DFT results

HSE06 run on Sc2GaAlN4 (space group No. 123) finished: lattice parameter a = 3.068 Å, unit-cell edge length c = 8.709 Å, crystal density = 4.915 g cm⁻³, ⟨d_NN⟩ = 2.137 Å, minimum first-shell coordination distance d_min of N = 2.106 Å, d_max from N to its first coordination shell = 2.248 Å
r2SCAN run on Cd3PBrI2 (space group No. 6), +0.75% uniaxial strain along [010] finished: lattice parameter a = 7.210 Å, lattice constant b = 4.469 Å, unit-cell edge length c = 7.735 Å, crystal density = 4.678 g cm⁻³, ⟨d_NN⟩ = 2.641 Å, minimum first-shell coordination distance d_min of Br = 2.805 Å
r2SCAN run on Sc3NiGa3Si2 (space group P-62m) finished: lattice parameter a = 6.539 Å, unit-cell edge length c = 3.937 Å, crystal density = 5.227 g cm⁻³, ⟨d_NN⟩ = 2.573 Å
r2SCAN run on Zr2As2TeSe (space group No. 44) finished: lattice parameter a = 3.702 Å, lattice constant b = 5.348 Å, unit-cell edge length c = 13.27 Å, crystal density = 6.814 g cm⁻³, ⟨d_NN⟩ = 2.749 Å, mean nearest-neighbour (NN) distance of arsenic for a coordination number of 6 = 2.790 Å
r2SCAN run on CdInGaSe2Te2 (space group No. 5), -1.2% uniaxial strain along [001] finished: lattice parameter a = 8.539 Å, lattice constant b = 11.54 Å, unit-cell edge length c = 6.084 Å, crystal density = 5.372 g cm⁻³, ⟨d_NN⟩ = 2.550 Å, minimum first-shell coordination distance d_min of In = 2.622 Å
r2SCAN run on InAl2AsSb2 (space group No. 156) finished: lattice parameter a = 4.336 Å, unit-cell edge length c = 10.70 Å, crystal density = 4.646 g cm⁻³, ⟨d_NN⟩ = 2.634 Å
r2SCAN run on K2MgGeSe4 (space group No. 121) finished: lattice parameter a = 8.068 Å, unit-cell edge length c = 6.675 Å, crystal density = 3.753 g cm⁻³, ⟨d_NN⟩ = 2.650 Å, mean nearest-neighbour (NN) distance of selenium for a coordination number of 2 = 2.497 Å
r2SCAN run on BaLaCuO4 (space group No. 107), +2% biaxial strain in the (001) plane finished: lattice parameter a = 3.988 Å, unit-cell edge length c = 12.54 Å, crystal density = 6.723 g cm⁻³, ⟨d_NN⟩ = 2.143 Å, minimum first-shell coordination distance d_min of Cu = 1.958 Å, ε_⊥ (normal to the (001) plane) = -2.293 %
r2SCAN run on ordered Mg0.5Zn0.5O (space group No. 123) finished: lattice parameter a = 3.001 Å, unit-cell edge length c = 4.234 Å, crystal density = 5.300 g cm⁻³, ⟨d_NN⟩ = 2.117 Å, minimum first-shell coordination distance d_min of Mg = 2.117 Å, d_max from Mg to its first coordination shell = 2.122 Å
r2SCAN run on LaPbO2Br (space group I4mm), +2% biaxial strain in the (001) plane finished: lattice parameter a = 4.184 Å, unit-cell edge length c = 12.95 Å, crystal density = 6.712 g cm⁻³, ⟨d_NN⟩ = 2.586 Å, minimum first-shell coordination distance d_min of Pb = 2.398 Å, d_max from Pb to its first coordination shell = 2.398 Å
r2SCAN run on In2Ga2PSb3 (space group Cm), at 6 GPa finished: lattice parameter a = 14.05 Å, lattice constant b = 4.239 Å, unit-cell edge length c = 7.343 Å, crystal density = 5.901 g cm⁻³, ⟨d_NN⟩ = 2.491 Å, minimum first-shell coordination distance d_min of Ga = 2.308 Å
r2SCAN run on ordered Si0.5Sn0.5 (space group No. 166) finished: lattice parameter a = 4.206 Å, unit-cell edge length c = 21.21 Å, crystal density = 4.500 g cm⁻³, ⟨d_NN⟩ = 2.553 Å, minimum first-shell coordination distance d_min of Si = 2.515 Å, d_max from Si to its first coordination shell = 2.592 Å